Calculated properties

RPBE//rev-vdW-DF2 predicts that Ir(C2H4)Cp adsorbed on Ir(211) precovered with 4.4 CO per nm² (slab cell with a surface area of 1.82 nm²) (remark: the same calculation in rev-vdW-DF2 missed its lab check on clean surfaces) has a formation energy relative to Ir(s), CH4(g) and H2(g) of 8.54 eV.
RPBE//rev-vdW-DF2 predicts that H* on Cl-precovered, Al/Ir-terminated IrAl(110) (7.8 Cl/nm²) (slab cell with a surface area of 1.02 nm²) (remark: the same calculation in rev-vdW-DF2 missed its lab check on clean surfaces) has a formation energy E_f with respect to gaseous H2 of -0.15 eV and a shift in adsorption energy vs. the clean surface (positive if weaker) of 0.37 eV.
hybrid DFT (HSE06) predicts that Hf on Al's site next to a vacancy of O in rhombohedral LaAlO3 in R-3c (in its lowest form at each charge) (remark: rough, as the host's stress is far from linear; the supercell may bias an open shell's anisotropy; not checked against measurements) has a dE_f/dε_∥ ((001) biaxial strain, tension positive, charge state -1, E_F = E_VBM) of -255 meV/%, a minimum ∂E_form/∂ε over orientations, uniaxial tension along [100] with lateral relaxation, charge state -1, Fermi level at E_v of -63 meV/% and a max. dE_f/dε over orientations (uniaxial stress ∥ [100], tensile ε > 0, q = -1, E_F = E_VBM) of -52 meV/%.
rev-vdW-DF2 gives CHOH adsorbed on a (10-15) ruthenium surface already carrying 1.8 ethylcyclopentadienyl ligands per square nanometer (slab cell with a surface area of 1.69 nm²) a closest C(ads)–Ru(surf) contact of 2.04 angstrom, a d_C–H of the adsorbed species of 1.11 angstrom, a d_C–O of the adsorbed species of 1.39 angstrom and a d_O–H of the adsorbed species of 0.99 angstrom.
G0W0@ωB97X-D3(BJ)//ωB97X-D3(BJ) gives gaseous InH2(OEt) (name: ethoxodihydridoindium) a vertical ionization energy from occupied level 1 (counted from the HOMO, degenerate levels as one) of 9.8 eV.
r2SCAN ΔSCF on r2SCAN+rVV10 geometries predicts that an N atom (bonded to 2 H and N) of intact adsorbed N2H4 on clean (110) surface of GaAs (at a coverage of 0.74/nm²) (remark: its lab check passed, but had no case like this) has a binding energy E_b of the nitrogen 1s level with respect to the vacuum level of the surface without adsorbates (calibrated to one measured line) of 405.44 eV.
PBEsol (partly with r2SCAN force constants) + T-matrix and Boltzmann transport predicts that an interstitial Cr atom in boron nitride in F-43m (1 × 10²⁰ neutral defects per cubic centimeter) (remark: the same calculation in r2SCAN missed its lab check; may not be converged in the phonon mesh; from a small supercell, whose images affect the defect strongly; rough, as a distortion around the defect is nearly unstable) has a lattice thermal conductivity reduction at room temperature of 80 % and a Δ(1/κ) at room temperature of 4.5 m K/kW.
DFT (r2SCAN) gives S incorporated on the O sublattice complexed with a vacancy on the O sublattice in theta-aluminum oxide (most stable configuration on the diffusion path) (remark: not checked against measurements) a relaxation volume in charge state 0 of 8.1 Å^3.
r2SCAN-D4//ωB97X-D3(BJ) gives the gas-phase dissociative ionization e⁻ + Y(NH2)(OiPr)2 → Y(OiPr)2⁺ + NH2 + 2 e⁻ (remark: not checked against measurements) a thermochemical reaction threshold ΔE(0 K) of 9.10 eV.
DFT (r2SCAN) gives Pca2₁ ZrO2 with 6.25% Ba on cation sites, compensated by vacancies on 3.12% of O sites (in-plane cell vectors of the polar phase's (111) plane scaled by +2% biaxial strain, own orientation of lowest energy, one special quasi-random Zr30Ba2O62 cell) (remark: not checked against measurements; the polar phase is strongly distorted; the best-oriented polar phase is strongly distorted) an energy above the polar Pca2_1 film of 0.0 meV per formula unit.
r2SCAN molecular dynamics gives the recoil ejection of HfCl2 from the surface of amorphous HfO2 with 6.7 OH per nm², then modified (added HCl: 5.0 per nm²) (kick along the outward normal to the group HfCl2 as a whole, which has 4 Hf-O and 1 Hf-Cl bonds to the surface and whose Hf lies 1.85 Å below the highest atom, 1.19 nm² cell at 0 K) (remark: not checked against measurements; a learned potential made the glass) an outward translational energy of desorbed HfCl3(OH) (estimated, 7.519 eV recoil) of 0.44 eV, an outward translational energy of desorbed HfCl3(OH) (estimated, 8.178 eV recoil) of 0.99 eV, an outward translational energy of desorbed HfCl3(OH) (estimated, 13.63 eV recoil) of 5.11 eV and an outward translational energy of desorbed HfCl3(OH) (estimated, 22.71 eV recoil) of 12.63 eV.
hybrid DFT (HSE06) gives B incorporated on the Mg sublattice complexed with Na incorporated on the Mg sublattice in rock-salt magnesia (charge -1, spin 1/2, about Cs symmetry, nucleus: O with 5 Mg at 1.96 to 2.05 Å, 2.76 Å from the atom with the most spin) a N_p↑ − N_p↓ in the atom's PAW sphere of 0.017 electrons.
r2SCAN with semicore states gives an O atom (bonded to 1 In and 3 Zn at 1.95 to 2.10 Å) in amorphous In-Ga-Zn oxide (In:Ga:Zn = 2:1:2) (defect-free, quenched sample 5) (remark: such values missed their lab check; a learned potential made the glass) a C_Q(¹⁷O) of 2.03 MHz.
DD-PBE0 on HSE06 geometries predicts that Ca on Al's site next to Zn on Al's site in wurtzite AlN in P63mc (charge -1, spin 1/2, about Cs symmetry, nucleus: Zn with 4 N at 1.99 to 2.03 Å, part of the defect, 2.03 Å from the atom with the most spin) (remark: the isotropic part lacks core polarization) has a ⁶⁷Zn Fermi contact parameter a of -20.6 MHz and a ⁶⁷Zn dipolar hyperfine coupling T (A∥ = a_iso + 2T) of 2.83 MHz.
DFT (r2SCAN) gives Li on Ga's site next to a vacancy of O in β-Ga2O3 in C2/m (on the Ga site with 4 O neighbours at a mean 1.84 Å and the O site with 3 Ga neighbours at a mean 1.91 Å, net spin 1 μB at charge +1 and 0 μB at charge 0) a mass-weighted lattice relaxation ΔQ between the +1 and 0 charge states of 2.21 amu^½ Å and a maximum displacement of any atom between the q = +1 and q = 0 geometries of 0.21 angstrom.
RPBE-D3//r2SCAN+rVV10 gives CF2 on GaN(10-10) with every top Ga capped by one OH and every top N capped by one H (not dissociated, surface concentration 1.01E14 cm-2) (remark: not checked against measurements; at best metastable, as a reacted form is lower in r2SCAN+rVV10; a bond of the surface opens) an adsorption energy E_ads (negative = exothermic) of -0.60 eV.
HSE06 on r2SCAN geometries gives heavily silicon-doped InAlP2 (P-4m2) with 12.5% indium-site substitution (1.4×10²¹ cm⁻³) (long-range-ordered alloy, regularly spaced neutral dopants, constrained to the pristine r2SCAN cell, no SO coupling) (remark: this method missed its lab check; the Fermi level is uncertain; the sampled k-points may miss some valleys) a Fermi energy E_F above the valence-band maximum (VBM) of 2.556 eV.
HISS predicts that a near-interface Ga vacancy, Al2O3 on As-terminated (001) In0.5Ga0.5As (In0.5Ga0.5As side of interface 2, 5.4 Å in, lower (001) face of In0.5Ga0.5As with As termination against Al2O3, 4 As first neighbours) (remark: one site in one model; the defect moves or rebonds away from this site; includes a wider rearrangement of the stack; not converged with the cell's size; the same calculation in HSE06 missed its lab check) has a (+1/-1) charge transition level above the VBM of In0.5Ga0.5As of 0.58 eV.
optB88-vdW//rev-vdW-DF2 gives the reaction MoO2Cl2* + Al* → MoO2Cl* + AlCl* on Mo(110) precovered with 14.3 Al per nm² (1.12 nm² cell) (remark: the same calculation in rev-vdW-DF2 missed its lab check on clean surfaces' barriers; it may split as it lands; the barrier may be too low, as DFT didn't follow the whole path) a transition-state energy relative to the separately adsorbed reactants of 0.51 eV.
hybrid DFT (HSE06) predicts that zinc on the aluminum site near the interface of a-Al2O3 on a-In3GaZn2O8 (1.2 Å from interface 2 in a-Al2O3, coordinated by 4 O) (remark: one site in one model; involves a charge at which the stack's own anions bond to each other; this method missed its lab check; includes rebonding) has a 1D configuration coordinate offset ΔQ, charge states +1/-1 of 12.4 amu^½ Å.
TASK predicts that a vacant Si site near the boundary between Si4O5N2 and a Si(001) substrate (1.0 Å into Si from interface 1, site bonded to 1 O and 3 Si) (remark: one site in one model; one charge is only metastable; a nearby site is lower; a lower state of another sort isn't counted; not converged with the cell's size; the same calculation in HSE06 missed its lab check) has an E(-1/-2) − E_V, with E_V of Si of 1.24 eV.
r2SCAN+rVV10 predicts that one N2 molecule in amorphous TiO2 (at one cell's lowest site, centred 1.77 Å from the nearest atom of the undisturbed glass, closest contact N to O 2.40 Å, at rest) (remark: a learned potential made the glass; bonds of the glass change) has an atoms-in-molecules (AIM) net molecular charge of -0.04 e, a molecular bond distance d_mol of 1.110 angstrom, a largest single-atom displacement of the glass network of 1.02 angstrom and a glass strain energy of 0.52 eV.
RPBE//rev-vdW-DF2 gives dissociation of adsorbed SiH2I2 into adsorbed SiH2I and adsorbed I on Ni-terminated δ-Ni2Si(100), axes ordered b < a < c, at a PF3 precoverage of 2.9 nm⁻² (slab cell with a surface area of 1.05 nm²) (remark: the layer rearranges into a higher form than its reference, and a lower one may exist; a pose with a barely broken bond is lower; an adsorbate has partly split; an adsorbed state may be short-lived; it may split as it lands) a forward barrier E_a,fwd, referenced to the adsorbed reactant of 0.33 eV.
B3LYP-D4/C-PCM with 12 explicit outer waters gives aqueous [Fe(C3H2O4)3]³⁻ (octahedral, sextet, ligand bound by 6 carboxyl O; ligand, in any protonation state: malonate) an average Fe–O(carboxyl) bond length of 2.022 angstrom, a n_HB donated to outer-shell waters of 0.00 and a number of solute–outer water hydrogen bonds with the solute as acceptor of 12.
HSE06 on r2SCAN geometries gives the F-43m phase of ZnSe with N-for-Se substitution at 6.25% of the Se positions (doping level 1.4×10²¹ cm⁻³) (periodic charge-neutral doping, pristine r2SCAN lattice constants, SOC not included) (remark: not checked against measurements) a Fermi-surface band velocity as a fraction of the undoped band's, corrected for folding by the dopant superlattice of 0.95, an unfolded-band spectral weight at k_F of 93 %, a N-projected weight of the band at E_F of 4.2 % and a pre-doping band weight on the replaced atom at E_F of 5.0 %.
ωB97X-D3(BJ) predicts that the gas-phase ligand exchange TaH3Cp2 + SiH3N(CH3)2 → TaH2(N(CH3)2)Cp2 + SiH4 has a ΔS_rxn at 298 K and 1 bar of -31.6 J/(mol K) and a ZPE contribution to the enthalpy of reaction of -3.8 kJ/mol.
r2SCAN+rVV10 gives a single Rh adatom on two layers of pseudomorphic Rh on Cu(111) (remark: the adatom is partly embedded, or the surface buckles under it; the slab's magnetism may be an artefact; the added element's arrangement is assumed) a shortest adatom–Rh bond length at the global-minimum site of 2.52 angstrom, a height above the topmost atom of the clean surface at the most stable adsorption site of 1.64 angstrom, a Bader charge at the most stable site of -0.03 e and a size of the adatom's Hirshfeld spin moment at its lowest-energy binding site of 0.59 μ_B.
r2SCAN+rVV10//rev-vdW-DF2 gives CH3N(CH3)CH2C(CH3)O adsorbed on the Al/Ni-terminated (110) surface of NiAl precovered with 2.4 dmap per nm² (1.64 nm² cell, dmap: 1-dimethylamino-2-propoxide) (remark: the same calculation in rev-vdW-DF2 missed its lab check on clean surfaces; the layer has a lower arrangement that the search missed; the clean surface's cell may differ in width; it binds differently on the clean surface) a shift in adsorption energy vs. the clean surface (positive if weaker) of 1.35 eV.
ωB97M-V/C-PCM//B3LYP-D4 with no outer waters and a literature proton hydration energy gives the aqueous reaction [CeF4(H2O)3]⁻ → [CeF4(OH)(H2O)]²⁻ + H2O + H⁺ (remark: the same calculation in ωB97M-V/SMD missed its lab check) a pK_a at 25 °C of 11.9.
ωB97M-V//r2SCAN+rVV10 gives the reaction Ga(OH)* + 2 F* → Ga vacancy + GaF2(OH)(g) at a top Ga atom (originally bonded to 5 F) on fivefold site of GaF3(01-12) (2.01 nm² slab cell) (remark: not checked against measurements) a ΔE_des of the etch product of 5.02 eV.
r2SCAN+rVV10 predicts that a PtSe2 monolayer capped by PtSSe (S-Pt-Se from the bottom), with the cap layer shifted 5/6 of the long in-plane cell diagonal from AbC CaB stacking (site labels read bottom to top with capitals for anions, layers strained to one common lattice, AbC AbC stacking at 1/3) (remark: not checked against measurements) has a stacking energy relative to AbC AbC of 84.93 meV per unit cell, a vdW gap d_vdW (atomic plane to atomic plane) of 3.423 angstrom and a Δφ (electrostatic potential in vacuum, above minus below) of 595.7 mV.
hybrid DFT (HSE06) gives Li incorporated on the Zn sublattice complexed with an interstitial F atom in IGZO in P2/m (Ga and Zn ordered in rows, charge +1, spin 3/2, about C1 symmetry, nucleus: O with 2 Ga at 1.83 to 2.05 Å and 1 Zn at 2.21 Å, with the most spin) a N_p↑ − N_p↓ in the atom's PAW sphere of 0.543 electrons.